First-principles data

monoclinic Ba<sub>2</sub>Sr<sub>2</sub>ZnHgBi<sub>4</sub> (Cm, monoclinic) | hybrid DFT (HSE06) (remark: doubtful: it includes the strain energy of another functional's geometry) | energy of mixing ΔE<sub>mix</sub> (reference states: BaSrZnBi<sub>2</sub> and BaSrHgBi<sub>2</sub>, both in space group Cmc21): 0.939 meV/atom